First-principles data

orthorhombic CaMgSnS4 in Pmc2_1, No. 26; r2SCAN+rVV10; E_form -1.40 eV per atom
LiH2AsO4 in C2/c; r2SCAN+D4; net magnetization 0.00 μ_B/atom
orthorhombic BaLu2O4 in Cmcm, No. 63; HSE06; net magnetization 0.00 μ_B/atom
CeZrC2 in R-3m; r2SCAN; compression modulus 176 GPa
orthorhombic V2TeO7 in P2_12_12, No. 18; r2SCAN; average volume per atom 16.7 Å3/atom
TiCdAl2As4 in I-4, neutral Cd vacancy; r2SCAN; total magnetic moment change ΔM upon vacancy formation 2 μ_B
trigonal Li2Pt6Ru3IrO12 in P312, No. 149; r2SCAN; net magnetization 0.05 μ_B/atom
Rb2MgO2 in P42/mbc; HSE06; average volume per atom 26.8 Å3/atom
trigonal CoNiGa2Ge in P3m1, No. 156, (01-11) face, NM calculation; PBEsol; E_surf 1.41 J m⁻²
monoclinic AuHf30C15PBr29 in Cm, No. 8; r2SCAN; E_form -1.32 eV per atom
monoclinic Ca3N2 in C2/m, No. 12; r2SCAN; rigidity modulus 25 GPa; Young's modulus of elasticity 66 GPa
orthorhombic Rb2ZnMn2Se4 in Ibam, No. 72; r2SCAN; net magnetization 0.00 μ_B/atom
orthorhombic LiMgMnIn12Al2As16 in Fmm2, No. 42, (010) face; r2SCAN; r2SCAN energy change on adsorption of H2O without dissociation -1.04 eV
AgZn7Ta16O48 in C2/m; r2SCAN; mean sound velocity (Debye average) 3.49 km/s; max. P-wave velocity VP over all directions 6.77 km/s; slowest speed of sound in any crystal direction 2.33 km/s; longitudinal acoustic impedance of the polycrystalline aggregate 51.4 MRayl; minimum lattice thermal conductivity at 300 K (Cahill model) 1.14 W/(m·K)
tetragonal RuIr2Ge7 in I4/mmm, No. 139; r2SCAN; E_form -0.23 eV per atom
monoclinic CaYGaGeO6 in Pm, No. 6; r2SCAN+rVV10; average volume per atom 10.6 Å3/atom